Computed values

(101)-oriented alpha-cristobalite SiO$_2$ with 4.9 Q3 Si-OH surface sites per nm², gain peak (mostly the C-O stretch of CO bonded to Ru; the higher in wavenumber of 2 such) in the infrared difference spectrum (after less before, reacting groups only, field normal to the surface, 20 cm-1 line width) of the step Ru(chd)(CO)3 → Ru(chd)(CO)2* + CO (chd = 1,3-cyclohexadiene), 1.6 nm² cell by r2SCAN+rVV10 (remark: such values missed their lab check in r2SCAN+rVV10; the product may have lower forms) => vibrational frequency in the harmonic approximation 1998 cm-1
Si(100)-(2×1), with one H on each dimer atom, gain peak (mostly the symmetric C-H stretch of CH2 bonded to C and N) in the infrared difference spectrum (after less before, reacting groups only, field normal to the surface, 20 cm-1 line width) of the step Si-H* + Hf(NEtMe)4 → Si-Hf(NEtMe)3* + HNEtMe, 1.2 nm² cell by r2SCAN+rVV10 (remark: the product may have lower forms) => vibrational frequency in the harmonic approximation 2892 cm-1